{"compound": "amorphous Zr70La30 oxynitride with 20% N", "method": "r²SCAN+rVV10", "remark": "a learned potential made the glass", "volumetric mass density [g/cm3]": 5.770, "Young's modulus [GPa]": 118, "average cation CN": 6.24, "mean bond length [angstrom]": 2.256, "ΔE_f [eV per atom]": -3.26}
{"compound": "melt-quenched amorphous zinc indium oxide (Zn0.66In0.34O1.17)", "method": "DFT (r2SCAN)", "remark": "a learned potential made the glass", "static dielectric constant ε_0": 13.5}
{"compound": "melt-quenched amorphous B0.5N0.5:H (24 at.% H, 3.210 g/cc)", "method": "DFT (r2SCAN)", "remark": "a learned potential made the glass", "static dielectric constant ε_0": 7.92}
{"compound": "melt-quenched amorphous Si0.5B0.22Zn0.18Al0.1Ox", "method": "DFT (r2SCAN)", "remark": "a learned potential made the glass", "static dielectric constant ε_0": 4.78}
{"compound": "melt-quenched amorphous Al0.405Si0.375Ta0.12Y0.1Ox", "method": "a learned potential", "volumetric mass density [g/cm3]": 3.499, "atomic number density ρ_0 [atoms/nm³]": 73.07, "average cation coordination": 4.539}
{"compound": "melt-quenched amorphous AlHfOx (Al:Hf = 91:9)", "method": "r²SCAN+rVV10", "remark": "a learned potential made the glass", "volumetric mass density [g/cm3]": 3.894, "Young's modulus [GPa]": 153, "average cation CN": 4.73, "mean bond length [angstrom]": 1.845, "ΔE_f [eV per atom]": -3.27}
{"compound": "melt-quenched amorphous Si-O-N (N/(N+O) = 0.32)", "method": "r²SCAN with HSE06's shift", "remark": "a learned potential made the glass", "calculated optical band gap E_g from the Tauc plot [eV]": 5.46, "refractive index at 633 nm": 1.664}
{"compound": "amorphous Si67La19Al14 oxynitride with 30% N", "method": "r²SCAN+rVV10", "remark": "a learned potential made the glass", "volumetric mass density [g/cm3]": 3.664, "Young's modulus [GPa]": 118, "average cation CN": 4.65, "mean bond length [angstrom]": 1.956, "ΔE_f [eV per atom]": -2.56}